pyrite-type zinc diselenide (Pa-3) by PET-OMat-S (machine-learned potential) => formation energy -0.33 eV/atom